Simulation summary

According to DFT-r2SCAN, interstitial F at the threading mixed (a+c) dislocation in hexagonal GaN (#186) (Burgers vector 1/3⟨11-23⟩, line along [0001], glide plane (1-100), lowest core structure found, one defect per 10.4 Å of line) has a shortest interatomic distance to F at the core in charge state 0 of 1.86 angstrom, a q_Löwdin(F) at the dislocation core, defect charge q = 0 of -0.42 e, a Hirshfeld-projected atomic moment of fluorine at the dislocation core for defect charge 0 of 0.03 μB, a separation between the most favourable binding site and the centre of the dislocation core in charge state 0 of 3.2 angstrom and a Voronoi excess volume, before segregation, of its most favourable core site at charge 0 of 10.0 %.

According to RPBE on rev-vdW-DF2 geometries, isolated Ru atom on a suspended pristine 1H-TaS2 monolayer (remark: not checked against measurements) has a barrier to cross the sheet from its most stable binding site of 3.03 eV.